When SrAlO(BO₃) [#66] is calculated with HSE06, the lattice thermal conductivity along the most conductive direction at 300 K from the Boltzmann transport equation with HSE06 is 3.03 W m-1 K-1.